First-principles data

Formula; Space group; System; Method; Result
Zr2PdGe2 (100) surface; P4/mbm, tetragonal; 13.2 Å slab; DFT-PBEsol; DOS within ~0.2 eV of E_F 0.652 states/eV per atom
Al2GaP2As; Imm2; -; DFT-PBEsol; volume 21 Å³ per atom
TiNb2Ru6Al3; I4/mmm, tetragonal; neutral ruthenium vacancy (VRu) (next to 4 Al and 4 Nb), 24 atoms per supercell; GAM; DOS within ~0.4 eV of E_F 0.441 states/eV per atom
Zr2NiAsP; P6_3/mmc, hexagonal; -; DFT-PBEsol; minimum optical phonon frequency ω_min at the Γ point (imaginary modes negative) 92.30 cm⁻¹
Au5Cu6Zn; Immm, orthorhombic; gallium at the gold position (GaAu) (site 2 of 3), 1 in every 15 substituted; DFT (r2SCAN); "lattice parameter a 3.908 Å; cell parameter along the b axis 7.391 Å; cell length c 11.79 Å; doped-site bond distance d_avg, averaged over the 12 nearest neighbours 2.694 Å; relative change in mean atomic volume -0.433 %"
Au5In8Sb2; Cm, monoclinic; -; r²SCAN+SOC; DOS within ~0.4 eV of E_F 0.314 states/eV per atom
CoNiAs (10-10) surface; P-62m, hexagonal; 10.4 Å slab; DFT-PBEsol; work function 4.9 eV
Ta3NiS6; P6_322, hexagonal; tin at the nickel position (SnNi), 1 in every 4 substituted; DFT (r2SCAN); "DOS within ~0.4 eV of E_F 0.341 states/eV per atom; spin polarisation in the vicinity of the Fermi level 6.23 %; total spin magnetic moment of the cell 4.836 Bohr magnetons; maximum local spin moment 1.181 Bohr magnetons"
spinel CdAl2O4; -; -; MACE-MPA-0 (machine-learned potential); volume 11 Å³ per atom
Au4Cu5Zn (010) surface; C2/m, monoclinic; 7.7 Å slab; GAM; work function 4.5 eV
HfCoSi2; Cmcm; (001) surface, 7.8 Å film; TASK; DOS within ~0.2 eV of E_F 0.436 states/eV per atom
Nb5Fe; C2/m, monoclinic; -; PET-OMat-S (machine-learned potential); "VRH shear modulus G 35.99 GPa; VRH-averaged elastic modulus E 101.2 GPa; highest zone-center phonon frequency of the computed cell 234.1 cm⁻¹; isotropic Poisson ratio (VRH) 0.406; v_L (polycrystal) 5.197 km s⁻¹; transverse wave speed c_T in a polycrystalline solid 2.067 km s⁻¹"
AuSn3Sb2; I4/mmm; In substituting for Sn (next to 4 Au and 2 Sb), 1 in 15; DFT (r2SCAN); ΔE_sub -0.2 eV
Ti3W5; C2/m; neutral C interstitial, 24-atom cell; r²SCAN+SOC; DOS within ~0.4 eV of E_F 0.794 states/eV per atom
orthorhombic La2CoO4; -; sulfur at the oxygen position (SO) (6-fold site), 1 in every 16 substituted; DFT-PBEsol; maximum local spin moment 1.483 Bohr magnetons
Ti2HgBr4; C2/m; neutral Br vacancy (site 2 of 2), 28-atom cell, from the pure elements; DFT-PBEsol; defect formation energy 3.3 eV